SrSn4 [Cmcm], (110) face, 18.3 Å thin film; DFT-HSE06; work function Φ 3.32 eV
Ga2TeS, substitutional Cd on the Ga site (next to 1 Ga and 3 Te) in a sheet, 1 in every 18 substituted; WC (remark: doubtful); work function Φ 4.81 eV
IrCo4Pt [P-3m1], (10-10) face, 6.8 Å thin film; DFT-HSE06; work function Φ 4.66 eV
Pt2Pd3Zn2 [C2/m], (100) surface, 4.4 Å film; DFT-HSE06; work function Φ 4.79 eV